DFT results

compound & theory & remark & Allen-Feldman thermal conductivity at 300 K [W/(m K)] & thermal diffusivity at 300 K [mm²/s] \\
\hline
amorphous Al39Hf37Zr24 oxide & r²SCAN+rVV10 & a learned potential made the glass; this method failed its lab check; its conductivities tend to be low & 0.923 & 0.363 \\